Simulation summary

At the hybrid DFT (HSE06) level, SnLa2Se (No. 141) (temperature: 300, grain: 1) (remark: without scattering by electrons; metallic, and in good metals electrons carry most of the heat; the lattice part leaves out scattering by electrons, so may be too high) shows a κph at room temperature along the most thermally conductive direction, from the BTE at the HSE06 level of 10.72 W/(m·K), an average isotopically pure lattice thermal conductivity at room temperature (BTE, HSE06) of 10.09 W/(m·K), a phonon thermal conductivity along a at room temperature from the BTE with HSE06 force constants of 10.72 W/(m·K), a BTE-calculated LTC along the b axis at room temperature using HSE06 of 10.72 W/(m·K) and a κL along c at room temperature (HSE06, phonon BTE) of 8.19 W/(m·K).

At the Boltzmann equation in the hybrid HSE06 level, ordered ZnSn0.5Ge0.5P2 (No. 82) shows a relative weight of the Wigner coherence term in κ_lat at room temperature (BTE with the HSE06 hybrid functional) of 0.24 %, a highest-to-lowest directional ratio of lattice thermal conductivity κl at room temperature obtained by solving the BTE with HSE06 of 1.01, a κL along the lowest-κ direction at room temperature (HSE06, BTE) of 32.94 W/(m·K), an avg. phonon linewidth/frequency (300 K, BTE, HSE06) of 0.64 %, an orientationally averaged κph at room temperature from the BTE with HSE06 force constants of 33.06 W/(m·K) and an isotropically averaged κph for 20 nm grains at room temperature at the HSE06 level of 3.59 W/(m·K).

According to r²SCAN+rVV10, SnK2Te2 (No. 36) has a m*_DOS,e of 1.34 m_0, a density of states effective mass of holes mdh of 4.56 m_0, a closest approach in energy of the next band to the lowest conduction band in the vicinity of the CBM of 0.00 eV, a m*e along the lightest axis of 0.18 m_0, an effective electron mass mn* in the direction of largest mass of 2.58 m_0 and a magnitude of the exchange splitting of the conduction band edge of 0.00 eV.

According to DFT (r2SCAN), Rh3Ti2 (No. 139) has a magnetization M of 0.00 μ_B/atom.

As measured, BiPO4 (P21/m) has a density of 6.323 g/cm³. At the DFT (r2SCAN) level, monazite-type BiPO4 shows a density of 6.80 g/cc, an energy relative to the most stable decomposition products of -88 meV atom⁻¹ and an atomisation energy per atom of 4.93 eV per atom.

Measurements on GaN (P63mc) find a thermal conductivity of 2 W/(cm K) (single crystal, 1e+18 carriers per cm³, along c, 298 K, n-type, laser flash). At the hybrid DFT (HSE06) level, hexagonal GaN (temperature: 300) shows a κL along c at room temperature (HSE06, phonon BTE) of 232.70 W/(m·K).

According to DFT (r2SCAN), CdNaCl3 (No. 62) has an Eg^dir (r2SCAN starting bands) of 3.73 eV.

According to DFT (r2SCAN), Mg4SiS6 (No. 9) has a maximum directional lattice thermal conductivity at room temperature from the Boltzmann transport equation with r2SCAN of 1.38 W/(m·K).